PBEsol gives KSrAs (space group P4/nmm) (lattice fixed to that of KSrSb) an onset of the high-absorption region (α ≥ 10/μm) of 1.720 eV, a reflectance at 589 nm of 33.20 %, a refractive index at 589 nm of 3.352, an imaginary refractive index (589 nm) of 1.063, a refractive index at 193 nm of 0.993 and an imaginary refractive index (193 nm) of 0.978.
HSE06 gives NiPO₄ (space group I4₁/a) (pressurized to 6 GPa) a net magnetic moment μ of 0.50 μB/atom.